Computed values

Crystal  Symmetry  Case  Theory  Remark  Workfunction [eV]
V7Ti5(10-10) surface  P-3m1, trigonal  8.6-Å-thick slab  HSE12s  -  4.0
AlAg(001) surface  P2_1/m, monoclinic  19.9-Å-thick slab  r2SCAN meta-GGA  -  4.4
Sn2Au2CuAg(110) surface  Cmme, orthorhombic  10.6-Å-thick slab  r2SCAN+SOC  -  4.4
Mg2PdAu6  C2/m  (010) surface, 7.9 Å film  DFT (PBEsol)  -  4.5
GaFe2Mn(110) surface  Fm-3m, cubic  6.0-Å-thick slab  HSE06 hybrid DFT  not the ground state; doubtful  4.5
Cu4YP2(001) surface  P4_2/mnm, tetragonal  5.6-Å-thick slab  HISS  -  4.1
MnPt6Zn5  Cmmm  (010) surface, 12.0 Å film  HSE06 hybrid DFT  not the ground state  4.6
RhCrHf2(110) surface  P4/mmm, tetragonal  9.0-Å-thick slab  HISS  -  4.1
TiZrTe4  C2/m, monoclinic  2D sheet, 2-layer slab  DFT-LDA  doubtful  5.1
Co2AsTe2  P6_3/mmc, hexagonal  2D sheet, 2-layer slab  rVV10  -  4.8
CoMoP(100) surface  Pnma, orthorhombic  5.7-Å-thick slab  HISS  -  5.1
Zn3Ta(0001) surface  P6_3/mmc, hexagonal  15.5-Å-thick slab  HSE06 hybrid DFT  -  4.2
VPd3  Pm-3m  (111) surface, 8.9 Å film  r2SCAN+rVV10  -  4.7
MoTaN(11-20) surface  R3m, rhombohedral  5.9-Å-thick slab  r2SCAN+SOC  -  3.3
Hf2Ni4ZnAl  P-3m1  (10-10) surface, 3.5 Å film  HSE06 hybrid DFT  -  3.7
HfNb2P  Cmcm  (010) surface, 9.8 Å film  r2SCAN meta-GGA  -  3.8